Task: estimate the SevenNet-l3i5 (machine-learned potential) result for fluorine substituting for oxygen (FO) (site 5 of 8) in Ge1 Hf2 O8 Sn1 (space group #6) (1 in 16).
Answer: substitution energy 0.10 eV

Task: estimate the HSEsol result for the (110) surface of NiAlS2 (space group I-42d) (5.5 Å film).
Answer: largest spin moment on one atom 0.963 μB

Task: estimate the DFT (PBEsol) result for tungsten substituting for vanadium (W_V) in monoclinic lanthanum vanadate (1 in 4).
Answer: substitution energy 2.55 eV

Task: estimate the DFT (r2SCAN) result for Ba3SrCa2O6 (space group P-62m).
Answer: formation energy -2.85 eV/atom

Task: estimate the DFT (r2SCAN) result for Al1 In3 N10 Sc4 Y2 (space group #5).
Answer: mean distance from In to its 6 nearest neighbours 2.330 Å and mean distance from Al to its 6 nearest neighbours 2.192 Å

Q: What does r2SCAN+SOC give for a (11-20)-oriented surface of Pd3 Sc2 Sn2 (space group #160) (11.3 Å film)?
A: The density of states within about 0.2 eV of the Fermi level is 0.635 states/eV per atom.

Task: estimate the DFT (r2SCAN) result for Co8 Mo1 Nb1 W2 (space group #115).
Answer: lattice constant a 4.732 Å and lattice constant c 6.705 Å

Q: What does optB88-vdW give for NiGa5 (space group I4/mcm) (remark: doubtful)?
A: The density of states within about 0.4 eV of the Fermi level is 0.266 states/eV per atom.

Experiment gives GaAs (phase not stated) a band gap of 1.42 eV (approximate, undoped).
Q: What does hybrid DFT (HSE06) give for tellurium substituting for gallium (TeGa) in SC16 gallium(III) arsenide (1 in 32)?
A: The calculated widest gap near the Fermi level is 0.299 eV and the calculated gap between filled and empty levels is 0.000 eV.

Task: estimate the DFT (r2SCAN) result for neutral carbon in an interstitial position (Cᵢ) in Ba2 La1 O7 Ti2 (space group #139) (24-atom cell).
Answer: largest shift of a host atom 1.569 Å

As measured, KIO3 (P1) has an optical gap of 4.02 eV (single crystal, 298 K, optical absorption edge).
Task: estimate the DFT (PBEsol) result for KIO₃ (potassium iodate) (space group #161).
Answer: calculated widest gap near the Fermi level 2.424 eV and calculated gap between filled and empty levels 2.424 eV

Q: What does HSE12s give for a neutral In vacancy (site 1 of 3) in In3GaS4 (space group Pm) (32-atom cell)?
A: The calculated gap between filled and empty levels is 0.980 eV, the net spin moment of the cell is 1 μB and the largest spin moment on one atom is 0.551 μB.

Task: estimate the LAK result for bismuth substituting for yttrium (BiY) (next to 6 Se) in ordered YSe₀.₇₅S₀.₂₅ (space group #221) (1 in 16) (remark: doubtful: the average over energy may be far from the value at the Fermi level itself, and can even change the other way).
Answer: density of states within about 0.4 eV of the Fermi level 0.456 states/eV per atom

As measured, BiFeO3 (R3c) has an ordered moment of 3.8 μB (for Fe, approximate).
Q: What does PBE0 give for rhombohedral BiFeO3 (space group R3c)?
A: The calculated widest gap near the Fermi level is 4.246 eV, the calculated gap between filled and empty levels is 4.246 eV and the largest spin moment on one atom is 4.066 μB.

Task: estimate the hybrid DFT (HSE06) result for C1 Ga1 Mn1 Ti1 (space group #186).
Answer: density of states within about 0.2 eV of the Fermi level 0.413 states/eV per atom, spin polarisation near the Fermi level 43.98 % and largest spin moment on one atom 2.666 μB

Q: What does LAK give for platinum substituting for silicon (PtSi) in FeSi-type ruthenium monosilicide (space group #198) (1 in 16) (remark: doubtful: it includes the strain energy of another functional's geometry)?
A: The substitution energy is 2.99 eV.